DFT results

Crystal; Symmetry; System; Functional; Remark; Result
MgO; Fm-3m, cubic; C substituting for O (C_O), M_tot = 2 μ_B at q = +2, M_tot = 3 μ_B at q = +1; DFT-HSE06; "one charge is never the lowest (negative U); one vibration describes it poorly; such values missed their lab check"; "effective vibrational energy ħΩ of the charge +2 state along the +2/+1 configuration coordinate 122 meV; effective vibrational energy ħΩ of the charge +1 state along the +2/+1 configuration coordinate 48 meV"
cubic In2O3; -; Na substituting for In (Na_In), 6-fold O-coordinated In site, mean distance 2.18 Å, total magnetic moment 1 μB for q = -1 and 0 μB for q = -2; DFT-HSE06; "one charge is never the lowest (negative U); such values missed their lab check"; "effective vibrational energy ħΩ of the charge -1 state along the -1/-2 configuration coordinate 25 meV; lattice relaxation energy in charge state -2, starting from the relaxed structure of charge state -1 1.17 eV; electron–phonon coupling strength (Huang–Rhys factor) in charge state -2, from the geometry of charge state -1 33; effective vibrational energy ħΩ of the charge -2 state along the -1/-2 configuration coordinate 31 meV"